Calculated properties

r²SCAN+rVV10, under hydrostatic pressure predicts that chalcopyrite CuGaS2 has a bulk modulus under hydrostatic pressure of 90 GPa.
r²SCAN+rVV10, under hydrostatic pressure predicts that PdGeS (Pca21) has a bulk modulus under hydrostatic pressure of 124 GPa.
r²SCAN, under hydrostatic pressure gives ScAlO3 (R3c) a bulk modulus under hydrostatic pressure of 188 GPa.
r²SCAN, under hydrostatic pressure gives CoO(OH) (Pmn2_1, #31) a bulk modulus under hydrostatic pressure of 228 GPa.
r²SCAN+rVV10, under hydrostatic pressure predicts that Cs3W5S10F3 (P-1, #2) has a bulk modulus under hydrostatic pressure of 21 GPa.
r²SCAN, under hydrostatic pressure predicts that CuRu2O6 (P4_2/mnm, #136) has a bulk modulus under hydrostatic pressure of 218 GPa.
r²SCAN, under hydrostatic pressure gives SrHfO3 (R-3, #148) a bulk modulus under hydrostatic pressure of 123 GPa.
r²SCAN, under hydrostatic pressure gives EuB2O4 (Aea2, #41) a bulk modulus under hydrostatic pressure of 62 GPa.
r²SCAN, under hydrostatic pressure gives K3RhF6 (Fm-3m, #225) a bulk modulus under hydrostatic pressure of 43 GPa.
r²SCAN, under hydrostatic pressure predicts that LiAl3P2S2 (Pmc21) has a bulk modulus under hydrostatic pressure of 63 GPa.
r²SCAN, under hydrostatic pressure gives CsAlTiO4 (F-43m) a bulk modulus under hydrostatic pressure of 98 GPa.
r²SCAN+rVV10, under hydrostatic pressure predicts that SrZrN2 (R-3m, #166) has a bulk modulus under hydrostatic pressure of 166 GPa.